Calculated properties

| Compound | Symmetry | Case | Theory | Remark | Surface energy [J/m²] | observed |
|---|---|---|---|---|---|---|
| nickel monosilicide (NiSi) | Pmmn | (010) slab, d$_{slab}$ = 8.2 Å | AM05 | - | 2.12 | - |
| TiNiSi-type MnCoSi(010) surface | - | d$_{slab}$ = 7.2 Å | PET-OMat-S (machine-learned potential) | - | 2.44 | - |
| ordered Hf$_{0.25}$Zr$_{0.5}$Ti$_{0.25}$O$_{2}$(010) surface | Cmmm | d$_{slab}$ = 3.4 Å | DFT (r2SCAN) | - | 2.09 | - |
| beta-silicon nitride(0001) surface | P6$_{3}$/m | d$_{slab}$ = 7.3 Å | PBEsol+D3(BJ) | doubtful: it includes the strain energy of another functional's geometry | 3.23 | Si3N4 (phase not stated): mean surface energy = 1.8 J/m² (powder, clean, not oxidised) |
| KNa$_{2}$AsO$_{4}$(100) surface | I$\bar{4}$2m | d$_{slab}$ = 8.6 Å | DFT (r2SCAN) | - | 0.63 | - |
| AlBAs2 | R3m | (11-20) surface, 9.3 Å film | DFT (PBE) | - | 0.52 | - |
| LiFe$_{6}$Ge$_{4}$(10$\bar{1}$1) surface | R$\bar{3}$m | d$_{slab}$ = 8.4 Å | DFT (r2SCAN) | not the ground state; doubtful: it includes the strain energy of another functional's geometry | 1.62 | - |
| La$_{2}$Ni$_{2}$In(100) surface | P4/mbm | d$_{slab}$ = 7.5 Å | DFT (r2SCAN) | doubtful: it includes the strain energy of another functional's geometry | 1.08 | - |
| CoNiSi$_{4}$(101) surface | P4/mmm | d$_{slab}$ = 9.3 Å | DFT (PBEsol) | doubtful: it includes the strain energy of another functional's geometry | 1.52 | - |
| L11 NiCu(11$\bar{2}$0) surface | R$\bar{3}$m | d$_{slab}$ = 8.6 Å | PET-OMat-S (machine-learned potential) | - | 2.14 | - |
| zinc blende indium(III) phosphide(110) surface | - | d$_{slab}$ = 8.3 Å | WC | doubtful: it includes the strain energy of another functional's geometry | 0.67 | surface energy = 0.86 J/m² (single crystal, (110) face, indentation bend fracture) |
| ordered Ge$_{0.5}$Si$_{0.5}$O$_{2}$(100) surface | P$\bar{4}$2$_{1}$m | d$_{slab}$ = 6.5 Å | SevenNet-l3i5 (machine-learned potential) | - | 0.90 | - |
| ZrTaCN(11$\bar{2}$0) surface | R3m | d$_{slab}$ = 4.8 Å | PET-OMat-S (machine-learned potential) | - | 2.69 | - |
| Ga4PAs3 | R3m | (11-20) surface, 10.1 Å film | SevenNet-l3i5 (machine-learned potential) | - | 0.57 | - |
| ordered Hg$_{0.2}$Zn$_{0.8}$S(11$\bar{2}$0) surface | R3m | d$_{slab}$ = 5.8 Å | SevenNet-0 (machine-learned potential) | - | 0.37 | - |
| AuTeI(001) surface | P2$_{1}$/c | d$_{slab}$ = 10.7 Å | PET-OMat-S (machine-learned potential) | - | 0.08 | - |
| PdPt3 | Pm-3m | (111) surface, 9.1 Å film | DFT (PBE) | - | 1.45 | - |
| HfVSi(100) surface | P4/nmm | d$_{slab}$ = 5.4 Å | PET-OMAD-S (machine-learned potential) | - | 2.62 | - |
| ordered RuP$_{0.5}$As$_{0.5}$(100) surface | Pmn2$_{1}$ | d$_{slab}$ = 9.6 Å | DFT (PBE) | doubtful: it includes the strain energy of another functional's geometry | 1.48 | - |
| copper(I) oxide (Cu$_{2}$O) | Pn$\bar{3}$m | (111) slab, d$_{slab}$ = 7.5 Å | vdW-DF-C09 | doubtful: it includes the strain energy of another functional's geometry | 1.24 | - |
| strontium disilicide (SrSi$_{2}$) | I4$_{1}$/amd | (110) slab, d$_{slab}$ = 4.6 Å | SevenNet-l3i5 (machine-learned potential) | - | 0.53 | - |
| Hf2NbN3 | P-3m1 | (10-10) surface, 5.5 Å film | DFT (PBE) | - | 2.37 | - |
| ordered Cs$_{0.5}$Na$_{0.5}$F(11$\bar{2}$0) surface | R$\bar{3}$m | d$_{slab}$ = 3.8 Å | DFT (PBE) | - | 0.08 | - |
| ordered Ga$_{0.5}$Al$_{0.5}$Sb$_{0.5}$As$_{0.5}$(11$\bar{2}$0) surface | R3m | d$_{slab}$ = 8.3 Å | r2SCAN+D3(BJ) | doubtful: it includes the strain energy of another functional's geometry | 0.76 | - |